First-principles data

| compound | case | method | remark | result |
|---|---|---|---|---|
| extra yttrium atom in phosphosilicate glass with a 1:8 P-to-Si ratio | q = +1 e, averaged over the simulation cells | r²SCAN+rVV10 on r²SCAN geometries | not checked against measurements; the glass is a bond-switching model; a lower path may be missing; charge or spin leaves the guest in some cells | migration barrier over 10 Å from the lowest-energy site 4.78 eV |
| an As dangling bond (backed by one As, one Ga and one In) near the interface of Al2O3 on As-terminated In0.5Ga0.5As(001) | 1.4 Å into the In0.5Ga0.5As from interface 2, the lower As-terminated (001) face of In0.5Ga0.5As against Al2O3, total charge 0, reaction: As-H + H2O → As-OH + H2 | RPBE | one path at one site in one model; an end point may not be fully relaxed; may include a change elsewhere in the stack; more than one step, with one saddle converged; not checked against measurements | TS energy vs. isolated neutral passivated site + H2O(g) 1.47 eV |
| 4H-SiC | substitutional lanthanum on the carbon site (LaC), 4H phase, La displaced from the C h site on relaxation, +3 charge state, 1×10²⁰ defects per cm³, without scattering by free carriers, isotropic average | PBEsol (partly with r²SCAN force constants) + T-matrix and Boltzmann transport | the same calculation in r2SCAN missed its lab check on dopants that give free carriers; from a small supercell, whose images affect the defect strongly | κL (300 K, defect mass perturbation only) 140 W m⁻¹ K⁻¹ |
| amorphous phase of In-Ga-Zn-O with 3:1:1 cation stoichiometry | O atom (neighbours In at 2.20 Å (which has 6 O), In at 2.25 Å (6 O), In at 2.34 Å (6 O), In at 2.44 Å (4 O); 3.35 Å from the defect) at an O vacancy holding one H (charge -1; as H on metal; the missing O was bonded to 4 In; nearest metals In at 2.2 Å, In at 2.3 Å, In at 2.5 Å, In at 2.6 Å and Ga at 3.5 Å) | HSE06 on r²SCAN geometries | such values missed their lab check; a learned potential made the glass; it may ionize in a larger cell; metals trap two of the electrons, and in HSE06 such forms are almost never as stable as charge +1; the sign means little, as η is near 1 | ¹⁷O quadrupolar coupling constant C_Q 2.76 MHz; asymmetry parameter η of the electric field gradient tensor 0.82 |
| bare monoclinic-phase HfO2 (-111) substrate | F atom (bonded to C; one of 2 alike) of intact adsorbed CHF3, coverage = 0.76/nm2 | PBEsol ΔSCF on r²SCAN+rVV10 geometries | its lab check passed, but had no case like this | F 1s core ionization energy (relative to the vacuum level of the surface with no adsorbate, calibrated using one experimental peak) 694.11 eV |
| α-cristobalite SiO2(101) with 4.9 F per nm² | ligand transfer F* + Htfac → tfac* + HF (tfac = trifluoroacetylacetonate), which hands tfac to a top Si atom (originally bonded to 3 O and 1 F), 1.63 nm² cell | HSE06-D3(BJ)//r²SCAN+rVV10 | not checked against measurements | E_ads before reaction (negative = bound) -0.50 eV; reaction energy from the separated reactants to the adsorbed products, before desorption 0.77 eV; ΔE_rxn (separated reactants → separated products, lowest-energy surface configuration found) 0.61 eV |
| amorphous phase of In-Ga-Zn-O with 3:2:1 cation stoichiometry | In atom (bonded to 6 O at 2.11 to 2.28 Å) (the higher in coupling of 2 such), no defects, quench #5 | DFT (r2SCAN) | such values missed their lab check, which had only other elements; a learned potential made the glass | indium-115 quadrupolar coupling C_Q 174 MHz; asymmetry parameter η of the electric field gradient tensor 0.68 |
| lithium in place of an tantalum atom in amorphous Cu50Ta50 | site-averaged | PBEsol on r²SCAN geometries | the same calculation in r2SCAN missed its lab check; a learned potential made the glass; some hops end in hardly any well; only 1 site gave a value; sites were chosen for an easy hop of the host's atom | vacancy-mechanism activation energy referenced to Ta self-diffusion, ΔEm − Eb with Eb positive for attraction -0.85 eV |